crystal & space group & theory & result \\
\hline
ScNb4C4N & P3m1 & anisotropic Eliashberg theory in r²SCAN & anisotropic Migdal–Eliashberg critical temperature T$_c$ (r²SCAN, SOC-corrected where applicable) 17.2 K \\
Ba3Fe4O12 & Im-3m & r2SCAN meta-GGA & computed bandgap 0.00 eV \\